Formula, Case, Method, Remark, "Br-Ru ICOHP (avg.), added Br attached to 3 Ru [eV]", Mean Br-Ru bond order (ICOBI) for added Br bonded to 3 Ru
clean Ru(10-10) surface after uptake of 13.1 Br atoms/nm², 0.92 nm² surface cell, r2SCAN+rVV10, "a rebuilt layer, which a real surface needn't reach; from a provisional projection; r2SCAN+rVV10's magnetism here may be an artefact", -1.87, 0.29